First-principles data

Compound  Functional  Remark  Reaction energy (each species adsorbed separately) [eV]
the reaction SiCl2OC(CH3)(CHC(CH3)(O))* → SiClOC(CH3)(CHC(CH3)(O))* + Cl* on Si-terminated MnP-type RhSi(011) (axes b < a < c)  r2SCAN+rVV10//rev-vdW-DF2  not checked against measurements  -0.67